| compound | space group | case | method | remark | specific surface energy [J/m^2] |
|---|---|---|---|---|---|
| AlGaCu (011̄2) surface | R3̄m | - | r2SCAN | - | 1.21 |
| Ni2TiAl | P63/mmc | (0001) surface, no spin | r2SCAN | - | 2.13 |
| Rh₇B₃ (101̄2) surface | P6₃mc | - | r2SCAN | - | 2.24 |
| rock-salt scandium(II) oxide (3 1 1) surface | - | - | PBE | - | 1.05 |
| Li2BeO2 | I-42d | (101) surface, another cut | r2SCAN | may be polar | 1.66 |
| Zn₃K₂O₄ (1 1 0) surface | C2/c | different surface termination | r2SCAN+rVV10 | - | 1.14 |
| CaBeSi | P4/nmm | (001) surface | r2SCAN+rVV10 | - | 0.57 |
| Cu₃Mg₅Sb₅ (1 3 0) surface | Imm2 | - | r2SCAN | - | 0.77 |
| Th2PaO5Te | P4/nmm | (001) surface | r2SCAN+rVV10 | - | 0.22 |
| Al₂Pt₂Ba (1 0 3) surface | P4/nmm | - | r2SCAN | - | 0.84 |
| PdLi₂Sb (3 1 1) surface | Fm3̄m | - | r2SCAN | - | 0.35 |
| beta-tantalum oxide nitride (0 1 1) surface | P2₁/c | - | r2SCAN | - | 1.84 |
| Sc₂Pa₂CsAs₅ (0001) surface | R3̄m | - | PBE | - | 0.31 |
| Rh₁₁Ce₄Sr₂ (0001) surface | P3̄m1 | - | PBE | - | 0.33 |
| BaCCl (0 0 1) surface | C2/m | - | vdW-DF-cx | - | 0.25 |
| Cs3Rh4Zn2As6 | I4/mmm | (001) surface | r2SCAN+rVV10 | - | 0.48 |
| Th₄KSi₅ (0 1 0) surface | Cmcm | - | PBE | - | 0.08 |
| Li2AuSn | F-43m | (210) surface | PBE | - | 0.76 |
| CsIr2B2 | I4/mmm | (001) surface, another cut | r2SCAN | - | 0.65 |
| GaRuY₂ (1 0 2) surface | P4/mmm | - | r2SCAN+rVV10 | - | 1.45 |
| Ir₂RbB₂ (0 0 1) surface | I4/mmm | - | r2SCAN | - | 0.40 |
| BaSc5Ru4 | P4/nmm | (001) surface | r2SCAN | - | 0.32 |
| Ir₆BaB₂ (0 0 1) surface | P4/mmm | - | PBE | - | 0.84 |
| Tc₂ThSi₂ (0 0 1) surface | I4/mmm | - | r2SCAN | - | 1.53 |
| AlAgGeSe₄ (1 0 1) surface | I4̄ | - | r2SCAN+rVV10 | may be polar | 0.65 |
| Pb₅Pd₃Cs (0001) surface | P6/mmm | different surface termination | r2SCAN | - | 0.25 |
| PtSi₅₁ (1 0 1) surface | P1 | - | r2SCAN | - | 1.59 |
| B2 RhAl | Pm-3m | (211) surface | r2SCAN | - | 2.28 |
| PtLi (1 0 0) surface | Pm3̄m | - | PBE | - | 1.33 |
| Ir3Ge7-type trimolybdenum heptaantimonide (4 1 1) surface | - | - | r2SCAN | - | 0.95 |
| Ga₄Pt₂Ir₂Cs (0 0 1) surface | P4/mmm | - | r2SCAN+rVV10 | - | 0.45 |
| CdBiO₂Cl (0 0 1) surface | C2/m | - | r2SCAN+rVV10 | - | 0.11 |